Simulation summary

r²SCAN run on CsCuSe4 (P212121) finished: ρ = 4.69 g/cm3, energy above the lowest-energy combination of other phases = -6 meV per atom, E_coh = 2.97 eV per atom
r2SCAN+rVV10 run on In2Ba3P4 (C2/c) finished: ρ = 4.72 g/cm3, energy above the lowest-energy combination of other phases = -24 meV per atom, E_coh = 3.93 eV per atom
r²SCAN run on La3RhSe2 (I4/mmm) finished: ρ = 6.64 g/cm3, energy above the lowest-energy combination of other phases = 40 meV per atom, E_coh = 5.45 eV per atom, electronic DOS g(EF) = 0.66 per eV per atom
r2SCAN+rVV10 run on olivine-type Mn2SiS4 (Pnma) finished: ρ = 3.26 g/cm3, energy above the lowest-energy combination of other phases = -23 meV per atom, E_coh = 4.41 eV per atom; vs experimental value: Mn2SiS4 (phase not stated): density = 3.17 g/cm³ (orthorhombic, X-ray density)
r2SCAN+rVV10 run on NaCaMnH6 (F-43m) finished: ρ = 2.31 g/cm3, energy above the lowest-energy combination of other phases = 11 meV per atom, E_coh = 2.66 eV per atom
r2SCAN+rVV10 run on In3Y7N2 (I4/mmm) finished: ρ = 5.75 g/cm3, energy above the lowest-energy combination of other phases = 40 meV per atom, E_coh = 5.07 eV per atom, electronic DOS g(EF) = 0.18 per eV per atom
r²SCAN run on Ag2S (Cmcm) finished: ρ = 6.73 g/cm3, energy above the lowest-energy combination of other phases = -46 meV per atom, E_coh = 3.02 eV per atom; vs experimental value: Ag2S (P21/c): cohesive energy = 3.03 eV per atom (heats of formation); Ag2S (argentite): density = 7.04 g/cm³ (given as specific gravity, natural mineral)
r²SCAN run on Hf4Sr23GeO32 (Cmmm), no spin finished: ρ = 5.33 g/cm3, E_coh = 5.78 eV per atom
r²SCAN run on B2 AgLa finished: ρ = 7.37 g/cm3, energy above the lowest-energy combination of other phases = 8 meV per atom, E_coh = 3.66 eV per atom, electronic DOS g(EF) = 0.75 per eV per atom
vdW-DF-cx run on Ca18Ga18TeSe17S27 (P3m1) finished: ρ = 3.67 g/cm3, energy above the lowest-energy combination of other phases = 33 meV per atom
r²SCAN run on In5Y3 (Cmcm) finished: ρ = 6.73 g/cm3, energy above the lowest-energy combination of other phases = -27 meV per atom, E_coh = 3.67 eV per atom, electronic DOS g(EF) = 0.48 per eV per atom
r2SCAN0 run on CdSr4Ba11O16 (I4/mmm) finished: ρ = 5.92 g/cm3, energy above the lowest-energy combination of other phases = 62 meV per atom
r²SCAN run on Sn2Ni2ZrSc (R3m) finished: ρ = 7.09 g/cm3, energy above the lowest-energy combination of other phases = 9 meV per atom, E_coh = 4.95 eV per atom, electronic DOS g(EF) = 0.59 per eV per atom
r²SCAN run on Nb3Ti2B6 (Amm2) finished: ρ = 6.33 g/cm3, energy above the lowest-energy combination of other phases = 8 meV per atom, E_coh = 6.91 eV per atom, electronic DOS g(EF) = 0.21 per eV per atom
r²SCAN run on Fe3Zr (P6_3/mmc) finished: ρ = 7.51 g/cm3, energy above the lowest-energy combination of other phases = 24 meV per atom, E_coh = 5.05 eV per atom, electronic DOS g(EF) = 0.50 per eV per atom
r²SCAN run on Hf4NaN5 (I4/m) finished: ρ = 11.59 g/cm3, energy above the lowest-energy combination of other phases = 17 meV per atom, E_coh = 6.84 eV per atom, electronic DOS g(EF) = 0.20 per eV per atom